Calculated properties

Crystal & Symmetry & System & Method & Remark & Result \\
\hline
α-GaN & - & Pt at the Ga position, charge -1, spin 1, about C3v symmetry, nucleus: Ga with 4 N at 1.93 to 1.95 Å, 6.38 Å from the atom with the most spin, mean of 6 alike & HSE06 & the sign means little, as η is near 1 & quadrupole coupling eQVzz/h of ⁶⁹Ga 3.45 MHz; field-gradient asymmetry η 0.96 \\
beta-Ga2O3 & C2/m & C on O's site next to interstitial Li, charge 0, spin 1/2, on the O site with 4 Ga at a mean 2.01 Å, about C1 symmetry, nucleus: Ga with 3 O at 1.82 to 1.94 Å, 1 C at 1.92 Å and 1 Li at 2.33 Å, 1.92 Å from the atom with the most spin & r²SCAN on HSE06 geometries & this charge is never the stable one; the sign means little, as η is near 1 & quadrupole coupling eQVzz/h of ⁶⁹Ga 37.5 MHz \\
ZnGaInO₄ & P2/m & complex formed by interstitial F and Li at the Zn position, Ga and Zn ordered in rows, charge +1, spin 3/2, about C1 symmetry, nucleus: Ga with 5 O at 1.85 to 2.07 Å, 4.31 Å from the atom with the most spin & DD-PBE0 on HSE06 geometries & - & quadrupole coupling eQVzz/h of ⁶⁹Ga 10.8 MHz; net spin on the atom (in its Voronoi cell) -0.013 electrons \\
m-ZrO₂ & - & complex formed by Ga at the Zr position and F at the O position, charge +1, spin 1/2, on the O site with 3 Zr at a mean 2.09 Å, about C1 symmetry, nucleus: Ga with 5 O at 1.90 to 2.12 Å, part of the defect, 2.12 Å from the atom with the most spin & DD-PBE0 on HSE06 geometries & a lower, rearranged state exists; the sign means little, as η is near 1 & quadrupole coupling eQVzz/h of ⁶⁹Ga 21.7 MHz \\
bixbyite In₂O₃ & - & complex formed by Mo at the In position and Ga at the In position, charge +2, spin 1/2, on the In site with 6 O at a mean 2.19 Å and the In site with 6 O at a mean 2.19 Å, about C1 symmetry, nucleus: Ga with 5 O at 1.89 to 2.10 Å, part of the defect, 3.51 Å from the atom with the most spin & r²SCAN on HSE06 geometries & - & quadrupole coupling eQVzz/h of ⁶⁹Ga 6.96 MHz; net spin on the atom (in its Voronoi cell) 0.002 electrons \\
theta-Al₂O₃ & - & complex formed by Ga at the Al position and F at the O position, charge 0, spin 1/2, on the Al site with 4 O at a mean 1.77 Å and the O site with 3 Al at a mean 1.83 Å, about Cs symmetry, nucleus: Ga with 3 O at 1.87 to 1.89 Å, part of the defect and with the most spin & HSE06 & this charge is never the stable one & quadrupole coupling eQVzz/h of ⁶⁹Ga 15.3 MHz; field-gradient asymmetry η 0.02; net spin on the atom (in its Voronoi cell) 0.454 electrons; net s spin on the atom (in its PAW sphere) 0.259 electrons; net p spin on the atom (in its PAW sphere) 0.108 electrons \\